Computed values

Q: What does DFT-PBEsol give for monoclinic BaCaMn$_{4}$Sb$_{4}$ (Pm, #6)?
A: The average first-shell bond length around the Sb site is 2.678 Å.